{"compound": "CaF2 (calcium fluoride)", "space_group": "#225", "system": "-1.2% biaxial strain in the (001) plane", "method": "PBEsol", "strain energy per atom [meV/atom]": 2.376, "average in-plane normal stress (+ tensile, − compressive) [GPa]": -2.347}
{"compound": "PtNi3Si4", "space_group": "#146", "system": "-1.5% biaxial strain in the (0001) plane", "method": "PBE", "mean atomic volume [A^3/atom]": 12.3}
{"compound": "AlBNAs", "space_group": "#187", "method": "PBE+D3(BJ)", "calculated min. direct gap [eV]": 0.597}
{"compound": "Zr2Ti3", "space_group": "#166", "method": "EAM (force field)", "elastic stiffness c44 [GPa]": 21.41}
{"compound": "Ca2TiSnO6", "space_group": "Fm-3m", "system": "on the lattice of Sr2TiSnO6", "method": "AM05", "remark": "doubtful", "directional harmonic mean hole mass ⟨1/m_h*⟩⁻¹ [mₑ]": 1.153}
{"compound": "chalcopyrite copper gallium telluride", "system": "-0.8% biaxial strain in the (001) plane", "method": "PET-OMAD-S (machine-learned potential)", "mean atomic volume [A^3/atom]": 26.8}
{"compound": "SnGeC6", "space_group": "P-42m", "method": "PBE", "theoretical density [g/cm3]": 5.710, "average nearest-neighbour interatomic distance [Å]": 1.773, "lattice parameter a [Å]": 4.143, "lattice parameter c [Å]": 4.463, "average distance from the C site to its 4 nearest neighbors [Å]": 1.800}
{"compound": "CdMg3S2Te2", "space_group": "#35", "method": "PBEsol", "mean atomic volume [A^3/atom]": 27.9}